DFT results

Sr3Sc2(SeO3)6 in R-3c by r2SCAN => shear modulus 25.7 GPa, Young's modulus 65.4 GPa, Poisson ratio 0.27, density 4.00 g/cm³, hydrostatic bulk modulus 44.9 GPa, universal anisotropy index 1.1
ScPtAl5 in P4/mmm by r2SCAN => shear modulus 67.2 GPa, Young's modulus 168 GPa, Poisson ratio 0.25, density 5.18 g/cm³, hydrostatic bulk modulus 110 GPa, universal anisotropy index 0.25
TbMnB4 in Pbam by r2SCAN => shear modulus 193 GPa, Young's modulus 433 GPa, Poisson ratio 0.12, density 7.28 g/cm³, hydrostatic bulk modulus 189 GPa, universal anisotropy index 0.15
LuBiO3 in R-3 by r2SCAN => shear modulus 45.6 GPa, Young's modulus 118 GPa, Poisson ratio 0.29, density 9.64 g/cm³, hydrostatic bulk modulus 86.1 GPa, universal anisotropy index 0.74
TiIrPt2 in P4/mmm by r2SCAN => shear modulus 149 GPa, Young's modulus 381 GPa, Poisson ratio 0.27, density 17.8 g/cm³, hydrostatic bulk modulus 282 GPa, universal anisotropy index 0.26
dichromium carbide (Cr2C) in Pbcn by r2SCAN => shear modulus 109 GPa, Young's modulus 260 GPa, Poisson ratio 0.19, density 6.08 g/cm³, hydrostatic bulk modulus 140 GPa, universal anisotropy index 0.13
TaNbS in P4/nmm by r2SCAN => shear modulus 60.9 GPa, Young's modulus 148 GPa, Poisson ratio 0.21, density 9.79 g/cm³, hydrostatic bulk modulus 60.5 GPa, universal anisotropy index 2.8
BaAg2SiSe4 in I222 by r2SCAN+rVV10 => shear modulus 17.1 GPa, Young's modulus 45.2 GPa, Poisson ratio 0.32, density 5.61 g/cm³, hydrostatic bulk modulus 39.5 GPa, universal anisotropy index 0.69 [measured: BaAg2SiSe4 (tetragonal, I-42m): density = 5.631 g/cm³ (calculated from X-ray cell)]
cubic antiperovskite Ba3AsN by r2SCAN+rVV10 => shear modulus 30.0 GPa, Young's modulus 73.4 GPa, Poisson ratio 0.22, density 5.33 g/cm³, hydrostatic bulk modulus 44.4 GPa, universal anisotropy index 0.26
Y5Ru4Cu in P4/mmm by r2SCAN => shear modulus 45.0 GPa, Young's modulus 118 GPa, Poisson ratio 0.31, density 7.64 g/cm³, hydrostatic bulk modulus 105 GPa, universal anisotropy index 0.31
Sr3CaBi2O9 in P-1 by r2SCAN => shear modulus 52.7 GPa, Young's modulus 137 GPa, Poisson ratio 0.30, density 6.44 g/cm³, hydrostatic bulk modulus 111 GPa, universal anisotropy index 0.27
L21 TmPd2In by r2SCAN => shear modulus 40.1 GPa, Young's modulus 108 GPa, Poisson ratio 0.35, density 11.1 g/cm³, hydrostatic bulk modulus 121 GPa, universal anisotropy index 0.56
Ca2SnTe3 in P-3m1 by r2SCAN+rVV10 => shear modulus 26.6 GPa, Young's modulus 66.1 GPa, Poisson ratio 0.24, density 5.00 g/cm³, hydrostatic bulk modulus 42.8 GPa, universal anisotropy index 1.2
YCuGa in C2/m by r2SCAN => shear modulus 50.5 GPa, Young's modulus 127 GPa, Poisson ratio 0.26, density 6.53 g/cm³, hydrostatic bulk modulus 86.4 GPa, universal anisotropy index 0.34
Al3Te3I in Pnma by r2SCAN+rVV10 => shear modulus 10.6 GPa, Young's modulus 26.4 GPa, Poisson ratio 0.25, density 4.25 g/cm³, hydrostatic bulk modulus 16.0 GPa, universal anisotropy index 1.1
Ti5NbRh6 in Immm by r2SCAN => shear modulus 78.0 GPa, Young's modulus 208 GPa, Poisson ratio 0.34, density 8.87 g/cm³, hydrostatic bulk modulus 211 GPa, universal anisotropy index 0.20
C28H24N2S2 in P-1 by r2SCAN+rVV10 => shear modulus 4.0 GPa, Young's modulus 10.8 GPa, Poisson ratio 0.35, density 1.36 g/cm³, hydrostatic bulk modulus 11.5 GPa, universal anisotropy index 9.7
Na2MgSn in P6_3/mmc by r2SCAN => shear modulus 21.1 GPa, Young's modulus 49.8 GPa, Poisson ratio 0.18, density 2.85 g/cm³, hydrostatic bulk modulus 24.7 GPa, universal anisotropy index 0.60
morinite (NaCa2Al2(PO4)2(OH)F4·2H2O) by r2SCAN => shear modulus 47.8 GPa, Young's modulus 120 GPa, Poisson ratio 0.26, density 2.99 g/cm³, hydrostatic bulk modulus 82.0 GPa, universal anisotropy index 0.11 [measured: density = 2.98 g/cm³ (morinite, single crystal)]
CuTi2Te4 in Fd-3m by r2SCAN+rVV10 => shear modulus 24.8 GPa, Young's modulus 66.0 GPa, Poisson ratio 0.33, density 6.16 g/cm³, hydrostatic bulk modulus 65.6 GPa, universal anisotropy index 0.02
CaRh2Ga3 in Cmcm by r2SCAN => shear modulus 39.9 GPa, Young's modulus 105 GPa, Poisson ratio 0.32, density 7.07 g/cm³, hydrostatic bulk modulus 92.8 GPa, universal anisotropy index 0.89
BaAg2InGa in Imm2 by r2SCAN => shear modulus 19.1 GPa, Young's modulus 51.1 GPa, Poisson ratio 0.34, density 7.10 g/cm³, hydrostatic bulk modulus 52.1 GPa, universal anisotropy index 1.1
Ca3Mg5Ag in P-62m by r2SCAN => shear modulus 13.0 GPa, Young's modulus 34.2 GPa, Poisson ratio 0.32, density 2.31 g/cm³, hydrostatic bulk modulus 31.9 GPa, universal anisotropy index 3.5
SrCuSn2 in Cmcm by r2SCAN => shear modulus 28.9 GPa, Young's modulus 73.7 GPa, Poisson ratio 0.28, density 6.33 g/cm³, hydrostatic bulk modulus 53.3 GPa, universal anisotropy index 0.37
Sc4SiCBi in Cmcm by r2SCAN => shear modulus 52.4 GPa, Young's modulus 131 GPa, Poisson ratio 0.25, density 5.01 g/cm³, hydrostatic bulk modulus 87.0 GPa, universal anisotropy index 0.90
Au4Al3 in I4/mmm by r2SCAN => shear modulus 36.0 GPa, Young's modulus 98.9 GPa, Poisson ratio 0.37, density 12.5 g/cm³, hydrostatic bulk modulus 126 GPa, universal anisotropy index 1.9
RuNb4S8 in P63/mmc by r2SCAN => shear modulus 73.7 GPa, Young's modulus 179 GPa, Poisson ratio 0.21, density 5.25 g/cm³, hydrostatic bulk modulus 103 GPa, universal anisotropy index 0.06
Ba6Lu2W3O18 in R-3m by r2SCAN => shear modulus 63.9 GPa, Young's modulus 163 GPa, Poisson ratio 0.28, density 7.91 g/cm³, hydrostatic bulk modulus 122 GPa, universal anisotropy index 0.23
PbS2O3 in Pbca by r2SCAN+rVV10 => shear modulus 20.1 GPa, Young's modulus 52.1 GPa, Poisson ratio 0.30, density 5.39 g/cm³, hydrostatic bulk modulus 42.7 GPa, universal anisotropy index 1.1 [measured: density = 5.18 g/cm³]
C18H12Lu2O14 in P-1 by r2SCAN+rVV10 => shear modulus 14.7 GPa, Young's modulus 38.7 GPa, Poisson ratio 0.32, density 2.80 g/cm³, hydrostatic bulk modulus 26.5 GPa, universal anisotropy index 4.4
MgNi4Al3 in R-3m by r2SCAN => shear modulus 72.4 GPa, Young's modulus 188 GPa, Poisson ratio 0.30, density 5.81 g/cm³, hydrostatic bulk modulus 153 GPa, universal anisotropy index 1.9
C6H10MnN8O in P-1 by r2SCAN+rVV10 => shear modulus 9.3 GPa, Young's modulus 23.9 GPa, Poisson ratio 0.29, density 1.76 g/cm³, hydrostatic bulk modulus 18.3 GPa, universal anisotropy index 2.1